DFT results

compound, symmetry, functional, remark, ΔE_mix vs. Fm-3m KI and Fm-3m LiI [meV per atom]
ordered K0.25Li0.75I, "Pm-3m, #221", PBE+D3(BJ), doubtful: the cell and its end members may not have kept one structure, 109.7